First-principles data

When hexagonal Sc2AgRbS4 in P-6m2 is calculated with HSE06 hybrid DFT, the calculated band gap is 2.75 eV.

We ran DFT (PBEsol) on orthorhombic SnSi3 in Imm2 (remark: doubtful: the gap is so narrow that the bands may be crossed or inverted) and found that its calculated band gap is 0.08 eV.

We ran DFT (PBEsol) on Ta3MoC4 in Pmmm and found that its calculated band gap is 0.00 eV.

We ran SCAN+rVV10 on PbWF6 in P312 and found that its calculated band gap is 0.00 eV.

We ran WC on orthorhombic ThCa2S4 in Cmmm and found that its calculated band gap is 2.29 eV.

When monoclinic RbSbO2 in C2/c is calculated with DD-RSH-CAM, the calculated band gap is 4.45 eV.

When rhombohedral Zn2HgMg2Se5 in R3m (at the lattice parameters of Mg2HgZn2S5) is calculated with HSE06 hybrid DFT, the calculated band gap is 1.95 eV.

When CsAlSeS in Ama2 (+1% uniaxial strain along [001], other dimensions held) is calculated with r2SCAN50, the calculated band gap is 6.32 eV.